DFT results

[DFT-r2SCAN] La4IrSn (space group C2/c): interband ε2 (3 eV) = 13, interband ε2 (5 eV) = 7.6
[DFT-r2SCAN] NaSrB12 (space group Fm-3m): interband ε2 (3 eV) = 3.5, interband ε2 (5 eV) = 6.1
[DFT-r2SCAN] Ni4PtY (space group F-43m): interband ε2 (0.5 eV) = 69, interband ε2 (0.75 eV) = 59, interband ε2 (1 eV) = 58, interband ε2 (1.25 eV) = 47, interband ε2 (1.5 eV) = 36, interband ε2 (2 eV) = 21
[DFT-r2SCAN] CaAu7In2Si2 (space group C2/m): interband ε2 (0.5 eV) = 70, interband ε2 (0.75 eV) = 42, interband ε2 (1 eV) = 35, interband ε2 (1.25 eV) = 30, interband ε2 (1.5 eV) = 29, interband ε2 (2 eV) = 18
[DFT-r2SCAN] MoRh3Ti4 (space group I4/mmm): interband ε2 (0.5 eV) = 62, interband ε2 (0.75 eV) = 36, interband ε2 (1 eV) = 34, interband ε2 (1.25 eV) = 36, interband ε2 (1.5 eV) = 32, interband ε2 (2 eV) = 32
[DFT-r2SCAN] MgPd3 (space group Pmmn): interband ε2 (3 eV) = 11, interband ε2 (5 eV) = 5.4
[r²SCAN+rVV10] PtSe4Sn5 (space group I4/mmm): interband ε2 (0.5 eV) = 38, interband ε2 (0.75 eV) = 30, interband ε2 (1 eV) = 31, interband ε2 (1.25 eV) = 33, interband ε2 (1.5 eV) = 35, interband ε2 (2 eV) = 31
[DFT-r2SCAN] AgIrZn2 (space group P4/mmm): interband ε2 (3 eV) = 9.5, interband ε2 (5 eV) = 8.9
[DFT-r2SCAN] La2Ru3RhSi4 (space group P-4m2): interband ε2 (0.5 eV) = 34, interband ε2 (0.75 eV) = 29, interband ε2 (1 eV) = 21, interband ε2 (1.25 eV) = 15, interband ε2 (1.5 eV) = 14, interband ε2 (2 eV) = 16
[DFT-r2SCAN] Ca3Cu3Zn (space group C2/m): interband ε2 (3 eV) = 5.1, interband ε2 (5 eV) = 2.9
[DFT-r2SCAN] RuSc2Y (space group Immm): interband ε2 (3 eV) = 13, interband ε2 (5 eV) = 6.6
[DFT-r2SCAN] O2Ru (space group Pbcn): interband ε2 (3 eV) = 4.8, interband ε2 (5 eV) = 5.5
[DFT-r2SCAN] AlPd2Pt8 (space group Immm): interband ε2 (3 eV) = 12, interband ε2 (5 eV) = 4.7
[DFT-r2SCAN] Ba2Mg3In5 (space group P-4m2): interband ε2 (3 eV) = 13, interband ε2 (5 eV) = 3.1
[r²SCAN+rVV10] As2BiNa3Sr2Yb (space group Amm2): interband ε2 (0.5 eV) = 2.3, interband ε2 (0.75 eV) = 1.9, interband ε2 (1 eV) = 2.3, interband ε2 (1.25 eV) = 1.6, interband ε2 (1.5 eV) = 1.5, interband ε2 (2 eV) = 2.7
[DFT-r2SCAN] IrRu3Zr4 (space group Pmmm): interband ε2 (0.5 eV) = 64, interband ε2 (0.75 eV) = 39, interband ε2 (1 eV) = 29, interband ε2 (1.25 eV) = 25, interband ε2 (1.5 eV) = 24, interband ε2 (2 eV) = 19
[DFT-r2SCAN] ScY5Zn6 (space group Cmmm): interband ε2 (0.5 eV) = 16, interband ε2 (0.75 eV) = 8.4, interband ε2 (1 eV) = 11, interband ε2 (1.25 eV) = 18, interband ε2 (1.5 eV) = 20, interband ε2 (2 eV) = 17
[DFT-r2SCAN] MoNiRu2 (space group P4/mmm): interband ε2 (3 eV) = 31, interband ε2 (5 eV) = 8.0
[DFT-r2SCAN] LaNi9Si2 (space group I4_1/amd): interband ε2 (3 eV) = 11, interband ε2 (5 eV) = 6.5
[r²SCAN+rVV10] SrBiAuSe3 (space group P21/m): interband ε2 (3 eV) = 13, interband ε2 (5 eV) = 7.6
[DFT-r2SCAN] CaNiAs2 (space group P4/nmm): interband ε2 (3 eV) = 4.7, interband ε2 (5 eV) = 5.8
[r²SCAN+rVV10] La3RuTe2 (space group I4/mmm): interband ε2 (3 eV) = 13, interband ε2 (5 eV) = 10
[DFT-r2SCAN] CaLaN4 (space group C2): interband ε2 (3 eV) = 2.2, interband ε2 (5 eV) = 3.6
[DFT-r2SCAN] CoLaNi2 (space group R3m): interband ε2 (3 eV) = 14, interband ε2 (5 eV) = 6.1